Formula	Space group	Case	Method	Remark	Hole mass (harmonic mean over directions) [m_e]
tetragonal Sr2ScS3F	No. 107	external pressure of 3 GPa	revPBE	doubtful	0.561